Calculated properties

Al2 Ga1 N2 P1 (space group P2_1, #4), under uniaxial strain of +2% in the [100] direction / GLLB-SC / calculated bandgap 4.13 eV
gamma-trisilicon tetranitride, under biaxial strain of +0.8% in the (001) plane / HSE06@PBE / calculated bandgap 4.58 eV [experiment: unstrained Si3N4 (c (cubic), Fd-3m): band gap 4.8 eV]